{"compound": "NbMoSe4", "space_group": "P-6m2", "method": "HSE06", "largest absolute integrated magnetization in any Nb atomic sphere [μ_B]": 0.55}